With PET-MAD-S 1.6 (machine-learned potential), we obtain for rhombohedral ordered Mg₀.₄Zn₀.₆S₀.₄Te₀.₆ (space group R3m) a volume of 26.4 Å3/atom.